{"formula": "(010) MoSi3C4 surface", "sg": "#8", "case": "slab thickness = 4.6 Å", "xc": "HSE", "remark": "doubtful: it includes the strain energy of another functional's geometry", "surface energy per unit area [J m⁻²]": 2.14}
{"formula": "ThRuSi3", "sg": "#107", "case": "Ge dopant on a Si site (GeSi) (4-fold site), 1 out of 15", "xc": "r2SCAN+D3(BJ)-ATM", "DOS near EF (about ±0.4 eV) [states/eV per atom]": 0.343}
{"formula": "Ca7In3O2", "sg": "#65", "case": "neutral In monovacancy (VIn) (next to 10 Ca and 2 In), 24 atoms per supercell", "xc": "TM", "remark": "doubtful: the average over energy may be far from the value at the Fermi level itself, and can even change the other way", "DOS near EF (about ±0.4 eV) [states/eV per atom]": 0.430}
{"formula": "Ga2Al5Sb7", "sg": "#119", "case": "neutral Sb monovacancy (VSb) (site 1 of 4), 28 atoms per supercell", "xc": "r²SCAN", "average nearest-neighbor outward relaxation at the defect site [Å]": -0.240, "maximum host-atom displacement Δr_max [Å]": 1.137}
{"formula": "RhCo2Ag", "sg": "#156", "case": "Ni dopant on a Co site (NiCo) (next to 9 Co and 3 Rh), 1 out of 18", "xc": "r²SCAN", "remark": "doubtful: the cells may differ in a second way, such as a distortion that only some of them made, so their differences needn't come from the stated change", "substitution energy E_sub [eV]": 0.00}
{"formula": "(001) SrCa2Ir surface", "sg": "#63", "case": "slab thickness = 18.4 Å", "xc": "r²SCAN", "surface energy per unit area [J m⁻²]": 0.48}
{"formula": "MoCuAl4", "sg": "I4/mmm", "case": "Cd substituting for Al, 1 in 16", "xc": "HSE", "DOS near EF (about ±0.4 eV) [states/eV per atom]": 0.135}
{"formula": "Ti3Pt4Si4", "sg": "C2/m", "case": "Ga substituting for Si (next to 6 Pt and 3 Ti), 1 in 12", "xc": "optPBE-vdW", "DOS near EF (about ±0.4 eV) [states/eV per atom]": 0.556}
{"formula": "zinc-blende GaN", "sg": "#216", "case": "Ru dopant on a Ga site (RuGa), 1 out of 16", "xc": "TASK", "net spin magnetic moment per cell [μ_B]": 1, "maximum local spin moment [μ_B]": 0.661}
{"formula": "(010) LiVTiSe4 surface", "sg": "#8", "case": "slab thickness = 6.9 Å", "xc": "HISS", "calculated band gap [eV]": 1.94}
{"formula": "PdTeSe", "sg": "#11", "case": "neutral native Se interstitial (Se_i), 48 atoms per supercell", "xc": "MS1", "DOS near EF (about ±0.4 eV) [states/eV per atom]": 0.454}
{"formula": "MnGaGe", "sg": "#129", "xc": "r²SCAN", "K0 [GPa]": 49}
{"formula": "Pd6Sn2P", "sg": "#157", "case": "neutral C interstitial (C_i), 27 atoms per supercell", "xc": "rev-vdW-DF2", "DOS near EF (about ±0.4 eV) [states/eV per atom]": 0.351}
{"formula": "LaCo2Zn5", "sg": "Immm", "case": "(010) surface, 7.2 Å film", "xc": "BEEF-vdW", "remark": "doubtful: it includes the strain energy of another functional's geometry", "surface energy per unit area [J m⁻²]": 1.11}
{"formula": "MnCoPt2Ni2", "sg": "#10", "xc": "GGA-PBEsol", "vL (polycrystal) [km s⁻¹]": 4.893, "S-wave velocity of the polycrystalline material [km s⁻¹]": 2.605, "Debye temperature ΘD from the average sound velocity [K]": 374.1}
{"formula": "CoPt2Ni4", "sg": "#12", "xc": "r²SCAN", "calculated band gap [eV]": 0.00}
{"formula": "Ca2Pd6Sn", "sg": "P-3", "xc": "r²SCAN", "unit-cell parameter a [Å]": 5.725, "cell parameter along the c axis [Å]": 6.009}
{"formula": "Cd2HgTe3", "case": "(010)-oriented film, roughly 14 Å in thickness, a {110} face of the cubic parent, outermost tellurium substituted with selenium", "xc": "HSE", "calculated band gap [eV]": 1.44}
{"formula": "Rb5NaO2Te", "sg": "P4/mmm", "case": "neutral Na vacancy, 36-atom cell", "xc": "HSE", "calculated largest Eg near the Fermi energy [eV]": 0.632, "net spin magnetic moment per cell [μ_B]": 1, "maximum local spin moment [μ_B]": 0.553}
{"formula": "Hf3Zr3S2Se10", "sg": "#8", "xc": "vdW-DF-cx", "remark": "doubtful: it includes the strain energy of another functional's geometry", "ΔE_mix vs. P31m Zr3SSe5 and P31m Hf3SSe5 [meV/atom]": -0.201}
{"formula": "(10-10) Sc4RhPd2Ag surface", "sg": "#166", "case": "slab thickness = 6.7 Å", "xc": "r²SCAN", "DOS near EF (about ±0.2 eV) [states/eV per atom]": 0.750}
{"formula": "VNi2Ga", "sg": "#194", "case": "neutral N interstitial (N_i), 32 atoms per supercell", "xc": "LDA", "DOS near EF (about ±0.4 eV) [states/eV per atom]": 0.745}
{"formula": "(11-20) Ca4Mg3 surface", "sg": "#148", "case": "slab thickness = 14.9 Å", "xc": "MEAM (force field)", "surface energy per unit area [J m⁻²]": 0.57}
{"formula": "TiPd5Cu2", "sg": "I4/mmm", "xc": "EAM (force field)", "Hill-averaged shear modulus GH [GPa]": 36.23, "Young's modulus (Voigt–Reuss–Hill average) [GPa]": 100.4, "elastic stiffness coefficient c11 [GPa]": 176.9, "elastic stiffness coefficient c12 [GPa]": 123.2, "elastic stiffness coefficient c13 [GPa]": 139.7, "elastic stiffness coefficient c33 [GPa]": 161.7}